First-principles data

The band of the antisymmetric stretch of H bonded to Mo and Si (mixed with the symmetric stretch of H bonded to Mo and Si; one mode per cell) at the reacting site after the step SiH3* → SiH2* + H* (earlier: SiH4 dissociates at its bond to H) on bare molybdenum (110) substrate (1.1 nm² per periodic cell) was studied in DFT (PBEsol) (remark: such values missed their lab check in r2SCAN+rVV10; the product may have lower forms), where its harmonic vibrational wavenumber ν̃ equals 990 cm-1.
An O atom (bonded to 1 Si at 1.67 Å and 2 Al at 1.76 to 1.79 Å; 3.1 Å from the defect's centre; 2.3 Å into the amorphous Al2SiO5 from the interface at the Ga face (0001) of GaN) at a Ga dangling bond (backed by three N) with added Cl (charge 0; 0.1 Å into the GaN from the interface at the Ga face (0001) of GaN) in a stack of Al₂SiO₅/GaN(0001) was studied in HSE06 ΔSCF (remark: atoms' shifts narrowly missed their lab check; one small model of the interface; includes a wider rearrangement of the stack), where its O 1s XPS peak shift toward higher binding energy from the average position inside the amorphous Al₂SiO₅ before the defect is introduced equals 0.60 eV.
A Si atom (in H3OSi; bonded to 2 H and O, and to 2 O of the surface) of the adsorbed product of the step O-SiH2(NHtBu)* + H2O → O-SiH2(OH)* + tBuNH2 (earlier: SiH2(NHtBu)2 binds at O-H and loses NHtBu as tBuNH2) on hydroxylated (1̄11) surface of monoclinic HfO₂ with 2.3 terminal and 2.3 bridging OH groups per nm² (0.76 nm⁻² coverage) was studied in r2SCAN ΔSCF on r2SCAN+rVV10 geometries (remark: its lab check passed, but had no case like this; the product may have lower forms), where its Si 2p3/2 binding energy (referenced to the vacuum level of the adsorbate-free surface, calibrated to one measured line) equals 106.72 eV.
A Ti-on-Al substitution in aluminum nitride (AlN) (charge -1, spin 1, about C3v symmetry, nucleus: Ti with 4 N at 2.07 to 2.22 Å, part of the defect and with the most spin) was studied in r2SCAN on HSE06 geometries (remark: transition-metal guests' couplings missed their lab check; much of the isotropic part may be the PAW potential's error; the orbital term is left out, and may be large; in a test radical the isotropic part was over 25% off the all-electron value), where its ⁴⁷Ti Fermi contact term a_iso equals 15.2 MHz.